Computed values

We ran r²SCAN on delta-tungsten mononitride (+3% isotropic strain within the (0001) plane) and found that its density of states within about 0.2 eV of the Fermi level is 0.494 states/eV per atom, its mean Fermi velocity is 7.063 10⁵ m/s, its energy relative to the unstrained cell is 35.82 meV/atom and its mean in-plane stress, positive in tension is 18.72 GPa.

When LaLuAl2O6 [P4/mmm] (at 4.5 GPa) is calculated with GGA-PBEsol, the electron effective mass is 0.49 m_e.